Q: What does r2SCAN+rVV10 with HSE06 band edges give for a film of Pd₂Si(0001) on CeO₂(111) (remark: this method failed a lab check: a barrier's change between two metals on one substrate)?
A: The ΦBn is 0.75 eV and the ΦBp is 2.73 eV.

Task: estimate the r2SCAN+rVV10 with HSE06 band edges result for a film of Pt₃Sn(111) on Mg₂SiO₄(100) (olivine structure).
Answer: ΦBn 3.71 eV

Q: What does r2SCAN+rVV10 with HSE06 band edges give for Mg(101̄0)/single-layer MoTe₂ (remark: this method failed a lab check: a barrier's change between two contacts, against spectra)?
A: The ΦBn is 0.412 eV and the ΦBp is 0.964 eV.

Task: estimate the r2SCAN+rVV10 with HSE06 band edges result for a film of Co₂Al₉(101) on Rb₂Te(111) (remark: this method failed a lab check: a barrier's change between two metals on one substrate).
Answer: ΦBn 0.33 eV and ΦBp 2.19 eV

Q: What does r2SCAN with HSE06 band edges give for the InAs(110)–Na interface (remark: this method failed a lab check: a barrier's change between two contacts on one III–V crystal; this method failed a lab check: a barrier's change between two nitrides or other such compounds on Si or Ge)?
A: The ΦBn is -0.70 eV and the ΦBp is 0.94 eV.

Task: estimate the r2SCAN with HSE06 band edges result for the O-terminated diamond(001)–Ti₅Ge₃ interface (remark: this method failed its lab check).
Answer: ΦBn 3.22 eV and ΦBp 2.08 eV

Task: estimate the r2SCAN+rVV10 with HSE06 band edges result for a film of NbO(100) on Rb₂O(100) (remark: this method failed a lab check: a barrier's change between two metals on one substrate).
Answer: ΦBn 2.10 eV and ΦBp 0.65 eV

Task: estimate the r2SCAN with hybrid band edges result for the a-B₀.₆Ti₀.₄O₁.₇/GaAs interface (remark: a learned potential made the glass; this method failed its lab check).
Answer: ΔEc (B₀.₆Ti₀.₄O₁.₇ minus GaAs) 1.27 eV and ΔEv (barrier for holes from GaAs into B₀.₆Ti₀.₄O₁.₇) 4.026 eV

Q: What does r2SCAN with HSE06 band edges give for the AlGaN₂(101̄0)–Tb interface (remark: this method failed its lab check; 4f levels left out)?
A: The ΦBn is 1.11 eV and the ΦBp is 3.08 eV.

Task: estimate the r2SCAN+rVV10 with HSE06 band edges result for a film of Cu(100) on PtS₂(0001) (remark: this method failed a lab check: a barrier's change between two metals on one substrate).
Answer: ΦBn 0.50 eV and ΦBp 0.70 eV

Q: What does r2SCAN+rVV10 with HSE06 band edges give for a film of Sb(0001) on Ta₂O₅(100) (B-type pentoxide structure)?
A: The ΦBn is 0.49 eV.

Task: estimate the r2SCAN with HSE06 band edges result for the Si(111)–VNi₂Ga interface (remark: this method failed its lab check).
Answer: ΦBn 0.41 eV and ΦBp 0.71 eV

Q: What does r2SCAN+rVV10 with HSE06 band edges give for CoSi₂(111)/single-layer MoTe₂ (remark: this method failed a lab check: a barrier's change between two contacts, against spectra)?
A: The ΦBn is 1.13 eV and the ΦBp is 0.246 eV.

Q: What does r2SCAN+rVV10 with HSE06 band edges give for a film of Rh(001) on Sn-terminated SrSnO₃(010) (orthorhombic perovskite structure)?
A: The ΦBn is 1.15 eV.

Task: estimate the r2SCAN+rVV10 with HSE06 band edges result for a film of MoSi₂(001) on Cu₂CdSiTe₄(001) (remark: this method failed a lab check: a barrier's change between two metals on one substrate).
Answer: ΦBn 0.34 eV and ΦBp 0.80 eV

Task: estimate the r2SCAN with HSE06 band edges result for the GaN(0001̄)–YCu₅ interface (remark: this method failed its lab check).
Answer: ΦBn 0.30 eV and ΦBp 2.85 eV